{"formula": "Hf0.5Zr0.5O2 (orthorhombic, (100) orientation) on SiO2 (amorphous)", "case": "Zr atom (bonded to 7 O at 2.02 to 2.31 Å; 2.2 Å from the defect's centre; 6.3 Å into the orthorhombic Hf0.5Zr0.5O2 from the interface) at an O vacancy (charge +2; 5.7 Å into the orthorhombic Hf0.5Zr0.5O2 from the interface) in a stack", "xc": "PBEsol ΔSCF on HSE06 geometries", "remark": "atoms' shifts narrowly missed their lab check; one small model of the interface; the alloy is an ordered stand-in; atoms move off their sites; the defect has rebonded away from its first site", "Zr 3d binding energy shift with respect to the same atom without the defect [eV]": 0.34, "Zr 3d core-level shift in the initial-state approximation, with respect to the same atom in the absence of the defect [eV]": 0.37, "final-state component of the Zr 3d CLS vs. the same atom in the defect-free cell [eV]": -0.03}
{"formula": "aluminium nitride", "sg": "#186", "case": "ordered alloy formed by replacing 1 out of every 8 Al atoms with Sn, wurtzite structure, neutral Al7SnN8 cell of symmetry P3m1, in tension along [0001], other stresses relaxed", "xc": "r2SCAN", "remark": "run without spin, though a magnetic state lies lower at the highest stress", "σ_true at 11.9% tensile strain [GPa]": 29.8, "σ_true at 12.5% tensile strain [GPa]": 29.3}
{"formula": "Pca2₁ HfO2 with 3.12% Sr on cation sites, compensated by vacancies on 1.56% of O sites", "case": "(111) film at +1% biaxial strain, one quasi-random Hf31SrO63 cell", "xc": "LDA", "remark": "not checked against measurements", "ε_r^S (static, mean)": 22.0, "film k value (static, out-of-plane, fixed strain)": 21.6, "average ion-clamped dielectric constant ε_∞": 5.10, "static dielectric tensor component ε_11 at fixed strain, with 1 along the long axis a": 19.8, "constant-strain static dielectric constant, b-axis component": 23.8, "clamped static relative permittivity along the polar axis c": 22.4}
{"formula": "amorphous InGaZnO4 of low density (5.53 g/cm³)", "case": "In atom (bonded to 6 O; 3.96 Å from the defect) at interstitial H (charge -1; as H on metal; nearest metals Zn at 1.7 Å, In at 1.9 Å, Zn at 2.9 Å, In at 2.9 Å and In at 3.4 Å)", "xc": "r2SCAN", "remark": "not checked against measurements; a learned potential made the glass; usually not the lowest form at this charge; without the cell's charged background, about 0.2 eV higher per unit of positive charge; with the core hole its sign may differ", "ΔE_B(In 1s, initial state) with respect to the pristine-film In average [eV]": -0.63, "In 1s BE shift (initial state only, same atom, defective minus pristine) [eV]": -0.27}
{"formula": "substitutional F atom in the topmost atomic layer of the stepped Mo(321) surface", "case": "F relaxes off the site", "xc": "BEEF-vdW on rescaled rev-vdW-DF2 geometries", "remark": "the same calculation in rev-vdW-DF2 missed its lab check on pure metals; metastable, as the impurity lies lower away from the site", "F-for-Mo substitutional energy with μ(F) = E(HF, gas) − ½E(H2, gas) and μ(Mo) = E(solid Mo) per atom [eV]": -1.30, "E_segr from a like site at 4.0 Å depth to this site (negative if exothermic) [eV]": -5.12}
{"formula": "In-Ga-Zn oxide (amorphous, 2:1:1 metal atomic ratio)", "case": "Zn atom (bonded to 4 O; 3.26 Å from the defect) at interstitial H (charge -1; as H on metal; nearest metals Ga at 1.7 Å, Ga at 1.7 Å, Ga at 2.8 Å, Ga at 3.1 Å and Zn at 3.3 Å)", "xc": "HSE06 on r²SCAN geometries", "remark": "such values missed their lab check; a learned potential made the glass; usually not the lowest form at this charge", "electric quadrupole interaction constant C_Q(⁶⁷Zn) [MHz]": -29.5}
{"formula": "zinc-blende GaAs", "sg": "F-43m", "case": "N on As's site next to a vacancy of As, charge -1, C1 symmetry, local vibrational mode: the highest of 3", "xc": "RPBE at r²SCAN's lattice", "ω_harm (64-site cell, 1 k-point) [cm^-1]": 456}
{"formula": "CH3(a) → CH2(a) + H(a) on the Rh(111) facet", "xc": "r²SCAN+rVV10//rev-vdW-DF2", "remark": "not checked against measurements; the slab's lower magnetic state isn't used", "reaction energy with each species adsorbed separately [eV]": -0.23}
{"formula": "gaseous MoCl2(OH)⁺", "case": "triplet, cation of: dichloro(hydroxo)molybdenum", "xc": "ωB97X-D3(BJ)", "E_ZPE [eV]": 0.414, "lowest harmonic vibrational frequency [cm^-1]": 75, "highest ν_harm [cm^-1]": 3781}
{"formula": "dissociation of adsorbed HI into adsorbed H and I on Si-terminated hexagonal MoSi2(10-11)", "xc": "r²SCAN+rVV10//rev-vdW-DF2", "remark": "not checked against measurements; the surface itself rearranges", "reaction energy with each species adsorbed separately [eV]": -1.94}
{"formula": "β-ZrF4(100) carrying one extra ZrF4 formula unit", "case": "reaction Zr* + F* + CH4(g) → Zr(CH3)* + HF(g) at the added Zr atom (originally bonded to 6 F), 1.54 nm² cell", "xc": "HSE06-D3(BJ)//r²SCAN+rVV10", "remark": "not checked against measurements", "energy change on ligand uptake [eV]": 2.24}
{"formula": "gas-phase reaction Zn(acac)2(PH3) → Zn(acac)2 + PH3", "case": "acac: acetylacetonato", "xc": "PBE0-D3(BJ)", "remark": "a ligand is only loosely held", "Zn-P bond length to the leaving ligand in the reactant [Å]": 3.987, "total Wiberg-Mayer bond order to the leaving ligand": 0.00, "net Bader charge on the leaving group in the reactant [e]": 0.00, "electronic dissociation energy to unrelaxed fragments [kJ/mol]": 17}
{"formula": "amorphous Si2N2O with 1.7 NH2, 3.4 OH and 3.4 NH per nm²", "case": "C atom (in C5HF6O2, which has no bond to the surface; bonded to O and 2 C; one of 2 alike) of reacted hexafluoroacetylacetone (enol) (split into C5HF6O2 (with no bond to the surface) and H (on N)), coverage 0.85 per nm²", "xc": "r²SCAN on r²SCAN+rVV10 geometries", "remark": "one small patch, and a learned potential made the glass; the surface is metastable, as it has a lower form; other products may be lower", "net Bader charge of the carbon atom in the ground state [e]": 0.86, "atoms-in-molecules (AIM) charge on C with the core vacancy present and its charge counted [e]": -0.28, "Bader electron gain ΔN of the adsorbate in response to core ionization (overestimates the transferred charge)": 0.09}
{"formula": "wurtzite AlN with Zn on 8.33% of the cation sites and Si on 8.33% of the cation sites", "case": "(0001) film at -2% biaxial strain, one quasi-random Al40Zn4Si4N48 cell", "xc": "LDA", "remark": "not checked against measurements", "clamped static relative permittivity perpendicular to the c axis": 8.15, "static dielectric constant along c at fixed strain": 9.56}
{"formula": "HfRuGe", "sg": "#189", "case": "r2SCAN structure", "xc": "PBEsol + Boltzmann transport with a constant mean free path", "remark": "the same calculation in r2SCAN missed its lab check; a component's sign depends on the scattering that is assumed; so anisotropic that a polycrystal's value can lie far from the mean", "ordinary Hall coefficient R_0 at 295 K in a weak field parallel to a (negative for electron-like carriers) [×10⁻¹⁰ m³/C]": -3.01, "initial slope dρ_H/dB of the ordinary Hall resistivity at 295 K for B ∥ c (negative if electron-like) [×10⁻¹⁰ m³/C]": -19.1, "direction-averaged ordinary low-field Hall coefficient R_H at 295 K (negative for electrons) [×10⁻¹⁰ m³/C]": -8.38}
{"formula": "a free-standing (100) film of 6 cation layers cut from monoclinic (P21/c) HfO2", "case": "with 1 NH3 taken up on each face per 27 Å² cell", "xc": "HSE06 on r²SCAN+rVV10 geometries", "remark": "not checked against measurements; sensitive to the arrangement of H; the k-mesh can miss a band edge", "average ionization potential of the two surfaces [eV]": 6.14, "electron affinity averaged over both surfaces [eV]": 0.97, "computed electronic band gap (counting any surface states) [eV]": 5.17}